First-principles data

Al6TaW (space group C2/m) was studied in LDA, where its mean atomic volume equals 14.9 Å^3/atom.
Within PBEsol, Al2GaInO6 (space group Cm) is found to have an a-axis length of 12.25 angstrom, a b-axis length of 3.047 angstrom, a unit-cell parameter c of 5.914 angstrom, a ρ of 5.165 g cm⁻³, a mean nearest-neighbour distance of 1.861 angstrom and a lattice parameter β (conventional cell) of 103.1 degrees.